Simulation summary

We ran HSE06 on a substitutional N atom in Si (most stable geometry for each charge state) and found that its change in charged-state formation energy at E$_{F}$ = VBM, q = -1, hydrostatic ΔV/V = -1.5% is -207 meV, its change in charged-state formation energy at E$_{F}$ = VBM, q = -1, hydrostatic ΔV/V = +1.5% is 195 meV, its change in defect formation energy at -2% biaxial strain in the (001) plane, most favorable orientation, charge state -1, Fermi level at the VBM is -517 meV, its change in defect formation energy at +2% biaxial strain in the (001) plane, most favorable orientation, charge state -1, Fermi level at the VBM is 113 meV, its formation energy at -1% strain under [110] uniaxial stress relative to the unstrained crystal, charge state -1, energetically most favourable orientation, Fermi level at the valence band maximum is -231 meV and its formation energy at +1% strain under [110] uniaxial stress relative to the unstrained crystal, charge state -1, energetically most favourable orientation, Fermi level at the valence band maximum is -46 meV.